First-principles data

[PBE] MgH2MoO5 (space group P-1), +1% uniaxial strain along [001]: longest Mg–X distance (X = first-shell neighbor) = 2.207 Å, mean ε_trans = -0.184 %
[PBE] MgCdZn2O4 (space group Pm, no. 6), uniaxial strain ∥ [010]: +2.4%: longest Mg–X distance (X = first-shell neighbor) = 2.037 Å, mean ε_trans = -0.832 %